First-principles data

formula  case  method  remark  result
amorphous-phase InGaZnO4  O atom (bonded to 1 In, 1 Ga and 3 Zn; 2.61 Å from the defect) at an O vacancy holding two H (charge 0; as two H on metals; the missing O was bonded to 1 Ga and 3 Zn; nearest metals Zn at 1.7 Å, Zn at 1.9 Å, Zn at 2.5 Å, Ga at 3.1 Å and In at 3.4 Å)  HSE06 on r²SCAN geometries  such values missed their lab check; a learned potential made the glass; the sign means little, as η is near 1  ¹⁷O quadrupolar coupling constant C_Q -2.32 MHz
amorphous SiO2 surface with an OH density of 4.1 nm⁻²  (cyclopentadienyl)tris(dimethylamido)hafnium adsorbed on a full inhibitor layer of 1,2,4-triazole (bound by triazole + OH* → C2H2N3* + H2O; 3.4 per nm²), 1.45 nm² of surface per supercell  r²SCAN+rVV10  one patch of a glass that a learned potential made; the slab has a lower form  d_min(N_molecule–H_inhibitor) 2.38 Å; z-position of the precursor Hf relative to the top heavy atom of the undisturbed layer 1.8 Å; Bader net charge of the adsorbate 0.04 e